Task: estimate the r2SCAN result for AlGa4Cu3V12N4 (space group No. 146).
Answer: shear modulus 139 GPa and Young's modulus 345 GPa

Q: What does PBEsol give for Al13Fe2Nb5 (space group No. 87)?
A: The shear modulus is 90 GPa and the Young's modulus is 222 GPa.

Task: estimate the r2SCAN result for TcNbTi2 (space group No. 225).
Answer: shear modulus 19 GPa and Young's modulus 54 GPa

Task: estimate the r2SCAN result for AuCr2C MAX phase.
Answer: shear modulus 46 GPa and Young's modulus 124 GPa

Q: What does r2SCAN give for TaZr4N4 (space group No. 87)?
A: The shear modulus is 143 GPa and the Young's modulus is 359 GPa.

Q: What does r2SCAN give for CoS2 (space group Pa-3)?
A: The shear modulus is 66 GPa and the Young's modulus is 166 GPa.

Q: What does r2SCAN+rVV10 give for NiAs-type magnesium telluride?
A: The shear modulus is 25 GPa and the Young's modulus is 66 GPa.

Q: What does r2SCAN+U give for gillespite I (FeBaSi4O10)?
A: The shear modulus is 29 GPa and the Young's modulus is 77 GPa.

Task: estimate the r2SCAN result for SnCo2Sc (space group No. 139).
Answer: shear modulus 85 GPa and Young's modulus 208 GPa

Task: estimate the r2SCAN+rVV10 result for AlZnMgLiTe4 (space group No. 82).
Answer: shear modulus 16 GPa and Young's modulus 43 GPa

Q: What does r2SCAN+U give for Fe6GeO8 (space group No. 148)?
A: The shear modulus is 68 GPa and the Young's modulus is 177 GPa.

Q: What does r2SCAN+U give for HfWO4 (space group P-1)?
A: The shear modulus is 48 GPa and the Young's modulus is 126 GPa.

Task: estimate the r2SCAN+U result for Ni2La2O5 (space group No. 15).
Answer: shear modulus 41 GPa and Young's modulus 111 GPa

Q: What does r2SCAN give for Tc3SmB2 (space group No. 191)?
A: The shear modulus is 70 GPa and the Young's modulus is 187 GPa.

Q: What does r2SCAN give for zinc pyrovanadate (space group No. 2)?
A: The shear modulus is 37 GPa and the Young's modulus is 99 GPa.

Task: estimate the r2SCAN result for B3NO6 (space group No. 1).
Answer: shear modulus 10 GPa and Young's modulus 24 GPa